First-principles data

According to HSE06, CsRb3MgI6 [R-3c, #167] has a computed Eg of 4.38 eV.
According to HSE06, Ga2AlTaSb2O12 [P2/c] has a computed Eg of 3.81 eV.
According to r2SCAN, La3ScNi4 [Pmm2, #25] has a computed Eg of 0.00 eV.
According to HSE06, Pb2VO4 [P42/mbc, #135] has a computed Eg of 2.24 eV.
At the DD-r2SCANH with spin-orbit coupling level, Zn2InTaO6 [R3, #146] shows a computed Eg of 5.51 eV.
According to HSE06, CsMgBi [P63/mmc, #194] has a computed Eg of 0.70 eV.
According to r2SCAN, Os4Ir [I4/m] has a computed Eg of 0.00 eV.
At the r2SCAN+rVV10 level, ordered Hg0.8Cd0.2Te [P21, #4] shows a computed Eg of 0.54 eV. When Hg0.8Cd0.2Te (alloy, F-43m) is measured, the band gap is 0.16 eV (298 K, optical absorption).
At the HSE06 level, ordered Sr0.5Ca0.5O2H [C2/m, #12] shows a computed Eg of 4.48 eV.
According to DD-r2SCANH with spin-orbit coupling, HgHfSe2 [P-3m1, #164] has a computed Eg of 0.72 eV.
At the r2SCAN+rVV10 level, GeAs2Se4 [P42/m, #84] shows a computed Eg of 1.70 eV.
According to r2SCAN, Sc2S3-type Lu2Se3 has a computed Eg of 1.63 eV.
According to HSE06, CuReO4 [I-4] has a computed Eg of 2.73 eV.
At the DD-RSH-CAM with spin-orbit coupling level, MgHg3S4 [I-42m] shows a computed Eg of 1.71 eV.
At the r2SCAN+rVV10 level, BaIr5Al5 [P4/nmm, #129] shows a computed Eg of 0.00 eV.
At the HSE06 level, NiCu5SnGe [Pm] shows a computed Eg of 0.00 eV.
At the r2SCAN level, CuNiSc4S8 [F-43m, #216] shows a computed Eg of 0.00 eV.
At the r2SCAN level, MgCdAs4 [F222] shows a computed Eg of 1.18 eV.
According to HSE06, La2SiO [R-3m] has a computed Eg of 0.00 eV.
According to r2SCAN, Hf7B10N2 [R-3m] has a computed Eg of 0.00 eV.
At the DD-r2SCANH with spin-orbit coupling level, BaPbMgTeO6 [F-43m, #216] shows a computed Eg of 5.15 eV.
At the HSE06 level, Cd2In8SnSe3S13 [R3m, #160] shows a computed Eg of 1.08 eV.
According to r2SCAN, CsY2ThAs2Te2 [R-3m] has a computed Eg of 0.00 eV.
According to DD-r2SCANH with spin-orbit coupling, Lu8O11 [Cc] has a computed Eg of 2.64 eV.